DFT results

- dimerized silicon (100)-(2×1) with one Si–H bond per dimer atom, reaction Si-H* + ZrCl4 → Si-Cl* + ZrHCl3 (ligand's swap with surface hydrogen), lateral cell size 1.18 nm²: HSE06-D3(BJ)//r²SCAN+rVV10 (remark: its k-points omit Γ, so the gap may be too wide) calculated gap between the highest occupied and lowest unoccupied levels of the unreacted thin slab (surface states included) 2.12 eV, position of the slab's highest filled level on the vacuum scale prior to the reaction step -5.50 eV, lowest unoccupied orbital energy of the unreacted slab on the vacuum scale -3.38 eV, calculated transition-state bandgap of the thin slab with surface states included 2.10 eV, calculated electronic gap of the thin slab model with its surface states following the reaction and release of any volatile product 2.10 eV, ε_HOMO of the product slab relative to the vacuum level after removal of any volatile product -5.72 eV
- amorphous SiO2 with a surface OH density of 4.1 nm⁻², etch step (*O)Si(OH)3 + H2O(g) → *OH + Si(OH)4(g) (H2O breaking the last Si-O back bond, with a neighbouring group of the surface as the proton's relay; once the site has reacted with 2 H2O), at the Si atom initially coordinated to four O atoms at 1.61, 1.61, 1.63 and 1.65 Å, breaking the 1.63 Å bond, 1.45 nm² supercell: HSE06-D3(BJ)//r²SCAN+rVV10 (remark: one patch of a glass that a learned potential made; one site of one small amorphous model; the surface is metastable, as it has a lower form) calculated gap between the highest occupied and lowest unoccupied levels of the thin slab before reaction, including surface states 7.34 eV, vacuum-referenced highest occupied eigenvalue of the slab prior to the step -8.98 eV, slab conduction band minimum (CBM) including surface states, relative to vacuum, before reaction -1.64 eV, calculated E_LUMO − E_HOMO of the reacted thin slab (surface states counted, any gas product removed) 7.36 eV, position of the slab's highest occupied electronic level after the step and loss of any gaseous product (vacuum level set to zero) -9.39 eV, lowest unoccupied orbital energy ε_LUMO of the slab relative to E_vac (post-step, any volatile product removed) -2.02 eV
- bare (11-20) face of AlN, neutral Ge atom on Al's site, lateral cell size 1.07 nm²: HSE06-D3(BJ)//r²SCAN+rVV10 (remark: its k-points omit Γ, so the gap may be too wide; the reference has a trapped carrier, so it depends on that one's depth) calculated gap of the thin slab with its surface states (with Ge in the third atomic layer) 1.35 eV, highest occupied level of the slab (with Ge in the third atomic layer, relative to vacuum) -3.56 eV, lowest unoccupied level of the slab (with Ge in the third atomic layer, relative to vacuum) -2.21 eV, calculated gap of the thin slab with its surface states (with Ge in the fourth atomic layer) 1.12 eV, highest occupied level of the slab (with Ge in the fourth atomic layer, relative to vacuum) -3.38 eV, lowest unoccupied level of the slab (with Ge in the fourth atomic layer, relative to vacuum) -2.26 eV
- NH2/NH-terminated β-Si3N4(0001) (6.0 and 6.0 nm⁻², respectively), reaction N-H* + SiMe3(NHSiMe3) → N-SiMe2(NHSiMe3)* + CH4 (first ligand exchange), lateral cell size 1.50 nm²: HSE06-D3(BJ)//r²SCAN+rVV10 calculated gap between the highest occupied and lowest unoccupied levels of the unreacted thin slab (surface states included) 4.14 eV, position of the slab's highest filled level on the vacuum scale prior to the reaction step -4.87 eV, lowest unoccupied orbital energy of the unreacted slab on the vacuum scale -0.73 eV, calculated transition-state bandgap of the thin slab with surface states included 3.97 eV, calculated electronic gap of the thin slab model with its surface states following the reaction and release of any volatile product 4.28 eV, ε_HOMO of the product slab relative to the vacuum level after removal of any volatile product -5.19 eV
- a-Si2N2O with coverages of 1.7 nm⁻² for NH2, 3.4 nm⁻² for OH and 3.4 nm⁻² for NH, etch step (*N)(*O)2Si(NH2) + HF(g) + H2O(g) → (*N)(*O)2SiF + H2O(g) + NH3(g) (HF replacing NH2, with H2O as the proton's relay), at the Si atom initially bonded to two O (1.63, 1.64 Å) and two N (1.71, 1.72 Å), 1.71 Å bond cleaved, 1.18 nm² surface cell: HSE06-D3(BJ)//r²SCAN+rVV10 (remark: one patch of a glass that a learned potential made; one site of one small amorphous model; the surface is metastable, as it has a lower form) calculated gap between the highest occupied and lowest unoccupied levels of the thin slab before reaction, including surface states 5.19 eV, vacuum-referenced highest occupied eigenvalue of the slab prior to the step -6.25 eV, slab conduction band minimum (CBM) including surface states, relative to vacuum, before reaction -1.06 eV
- bare (10-10) surface of wurtzite ZnO, etch step HCl(g) → Cl (on 1 Zn) + H (on 1 O) (HCl splitting its H-Cl bond, starting over Zn and O), 1.34 nm² slab model: HSE06-D3(BJ)//r²SCAN+rVV10 calculated gap between the highest occupied and lowest unoccupied levels of the thin slab before reaction, including surface states 2.51 eV, vacuum-referenced highest occupied eigenvalue of the slab prior to the step -6.72 eV, slab conduction band minimum (CBM) including surface states, relative to vacuum, before reaction -4.21 eV, calculated energy gap Eg of the thin slab with its surface states after reaction, before product desorption 2.54 eV
- Ge(110), with one H on each top Ge atom, etch step (*Ge)(*GeH)2GeF + H2O(g) → (*Ge)(*GeH)GeF(OH) + *GeH2 (H2O breaking the Ge-Ge chain bond), 1.36 nm² cell: HSE06-D3(BJ)//r²SCAN+rVV10 (remark: its k-points omit Γ, so the gap may be too wide) calculated gap between the highest occupied and lowest unoccupied levels of the thin slab before reaction, including surface states 2.48 eV, vacuum-referenced highest occupied eigenvalue of the slab prior to the step -5.36 eV, slab conduction band minimum (CBM) including surface states, relative to vacuum, before reaction -2.88 eV, calculated transition-state bandgap of the thin slab with surface states 2.36 eV, calculated energy gap Eg of the thin slab with its surface states after reaction, before product desorption 2.42 eV
- bare (100) surface of MgO, etch step *OH + *OH → *O + H2O(g) (H2O forming from OH and a neighbouring OH; once the site has reacted with 2 HCl), 1.41 nm² slab model: HSE06-D3(BJ)//r²SCAN+rVV10 calculated E_LUMO − E_HOMO of the reacted thin slab (surface states counted, any gas product removed) 3.91 eV, position of the slab's highest occupied electronic level after the step and loss of any gaseous product (vacuum level set to zero) -6.50 eV, lowest unoccupied orbital energy ε_LUMO of the slab relative to E_vac (post-step, any volatile product removed) -2.59 eV
- bare (0001) surface of α-Al2O3, etch step *OH + *OH → *O + H2O(g) (H2O forming from OH and a neighbouring OH; once the site has reacted with 2 HBr), 1.37 nm² slab model: HSE06-D3(BJ)//r²SCAN+rVV10 (remark: the initial surface may have a lower form) calculated gap between the highest occupied and lowest unoccupied levels of the thin slab before reaction, including surface states 5.52 eV, vacuum-referenced highest occupied eigenvalue of the slab prior to the step -7.80 eV, slab conduction band minimum (CBM) including surface states, relative to vacuum, before reaction -2.28 eV
- clean Si(001)-2×1, with its top layer of Sb, reaction Al (adatom) + Sb (top layer) → Al (top layer) + Sb (adatom) (incorporation of an adatom), lateral cell size 2.36 nm²: r²SCAN+rVV10 (remark: its k-points omit Γ, so the gap may be too wide) calculated gap of the thin slab with its surface states (with Al as an adatom) 0.78 eV, calculated gap of the thin slab with its surface states (with Al in the top layer, and the Sb atom that it displaced as an adatom nearby) 0.86 eV
- otherwise passivated Si(110):H surface, reaction SiCl3* + H* → SiCl2* + HCl(g) (elimination from an adsorbed fragment; the group's Cl leaves with the other site's H, and its Si atom bonds to that site) at two bonded surface atoms (Ge-SiCl3 and Ge-H), lateral cell size 1.25 nm²: r²SCAN+rVV10 (remark: its k-points omit Γ, so the gap may be too wide; the saddle may be that of another motion) calculated transition-state bandgap of the thin slab with surface states included 1.16 eV
- H-covered InP(001)-2×2, reaction InCH3(g) → InCH3* (adsorption of a growth species), one H on each dimer, 1.39 nm² cell: HSE06-D3(BJ)//r²SCAN+rVV10 (remark: its k-points omit Γ, so the gap may be too wide) calculated gap of the thin slab with its surface states (before adsorption) 1.89 eV, highest occupied level of the slab (before adsorption, relative to vacuum) -5.30 eV, lowest unoccupied level of the slab (before adsorption, relative to vacuum) -3.40 eV, calculated gap of the thin slab with its surface states (with the molecule adsorbed) 1.66 eV, highest occupied level of the slab (with the molecule adsorbed, relative to vacuum) -5.09 eV, lowest unoccupied level of the slab (with the molecule adsorbed, relative to vacuum) -3.42 eV
- bare (10-10) surface of GaN, etch step CHF3(g) → CF2 (near the surface, with no covalent bond to it) + F (on 1 Ga) + H (on 1 N) (CHF3 breaking its C-F bond), 0.99 nm² slab model: HSE06-D3(BJ)//r²SCAN+rVV10 calculated gap between the highest occupied and lowest unoccupied levels of the thin slab before reaction, including surface states 2.82 eV, vacuum-referenced highest occupied eigenvalue of the slab prior to the step -6.32 eV, slab conduction band minimum (CBM) including surface states, relative to vacuum, before reaction -3.50 eV, calculated transition-state bandgap of the thin slab with surface states 2.74 eV, calculated energy gap Eg of the thin slab with its surface states after reaction, before product desorption 2.64 eV
- fluorinated monoclinic ZrO2(-111), with 18.0 F per nm², etch step *ZrF4 + *O + HF(g) + HF(g) → *ZrF4-F + *O-H + HF(g) (HF splitting its H-F bond over ZrF4 and O, with a second HF as the proton's relay), at a site with one Zr that starts bonded to O at 1.97, O at 1.99, O at 2.24, F at 2.02, F at 2.07, F at 2.16 and F at 2.36 Å, 1.33 nm² cell: HSE06-D3(BJ)//r²SCAN+rVV10 (remark: the surface is metastable, as it has a lower form) calculated gap between the highest occupied and lowest unoccupied levels of the thin slab before reaction, including surface states 5.85 eV, vacuum-referenced highest occupied eigenvalue of the slab prior to the step -10.49 eV, slab conduction band minimum (CBM) including surface states, relative to vacuum, before reaction -4.64 eV, calculated transition-state bandgap of the thin slab with surface states 5.79 eV, calculated E_LUMO − E_HOMO of the reacted thin slab (surface states counted, any gas product removed) 5.76 eV, position of the slab's highest occupied electronic level after the step and loss of any gaseous product (vacuum level set to zero) -10.62 eV
- clean (111) face of In2O3 in the bixbyite structure, etch step HF(g) → F (on 2 In) + H (on 1 O) (HF splitting its H-F bond, starting over In and O), 1.78 nm² slab model: HSE06-D3(BJ)//r²SCAN+rVV10 calculated gap between the highest occupied and lowest unoccupied levels of the thin slab before reaction, including surface states 2.35 eV, vacuum-referenced highest occupied eigenvalue of the slab prior to the step -7.21 eV, slab conduction band minimum (CBM) including surface states, relative to vacuum, before reaction -4.86 eV, calculated energy gap Eg of the thin slab with its surface states after reaction, before product desorption 2.37 eV
- clean AlN(11-20), reaction AlCH3(g) → AlCH3* (adsorption of a growth species), 1.07 nm² cell: HSE06-D3(BJ)//r²SCAN+rVV10 (remark: its k-points omit Γ, so the gap may be too wide) calculated gap of the thin slab with its surface states (before adsorption) 4.74 eV, highest occupied level of the slab (before adsorption, relative to vacuum) -6.54 eV, lowest unoccupied level of the slab (before adsorption, relative to vacuum) -1.80 eV, calculated gap of the thin slab with its surface states (with the molecule adsorbed) 3.33 eV, highest occupied level of the slab (with the molecule adsorbed, relative to vacuum) -5.28 eV, lowest unoccupied level of the slab (with the molecule adsorbed, relative to vacuum) -1.94 eV